rhombohedral AuC2KN2 in #166 by MS2 (remark: doubtful: it includes the strain energy of another functional's geometry) → ΔEf 0.0 eV per atom
trigonal Cu2Pt in #164 by mBEEF → ΔEf -0.1 eV per atom
rhombohedral CrF6Fr in #166, moments aligned ferromagnetically by GGA-PBEsol → ΔEf -2.5 eV per atom
orthorhombic Co4Ir2TaV3 in #26 by SevenNet-0 (machine-learned potential) → ΔEf -0.2 eV per atom
Cs4BeAs2 in R-3m by SevenNet-0 (machine-learned potential) → ΔEf -0.4 eV per atom
cubic TCNE in #221 by rVV10 → ΔEf 0.3 eV per atom
orthorhombic Ba7O2Y3 in #65 by SevenNet-l3i5 (machine-learned potential) → ΔEf -0.6 eV per atom
Cd2Mg5S7 in R3m by r²SCAN → ΔEf -1.4 eV per atom
tetragonal Ge2Pt2Y in #129 by r2SCAN+rVV10 → ΔEf -0.9 eV per atom
BaSrZr3O8 in Cm by GGA-PBEsol → ΔEf -3.3 eV per atom
tetragonal Ag2Mn3 in #139 by optB86b-vdW (remark: doubtful) → ΔEf 0.2 eV per atom
rhombohedral Al5As3N2 in #160 by GGA-PBEsol → ΔEf -0.5 eV per atom
tetragonal AsW in #129 by GGA-PBEsol → ΔEf 0.1 eV per atom
monoclinic ClCoTe in #12 by HSE (remark: doubtful: it includes the strain energy of another functional's geometry) → ΔEf -0.5 eV per atom
Ag2NiSnS4 in I-4 by DFT-LDA (remark: doubtful: it includes the strain energy of another functional's geometry) → ΔEf -0.3 eV per atom
orthorhombic Al4FeLa in #51 by GGA-PBEsol → ΔEf -0.4 eV per atom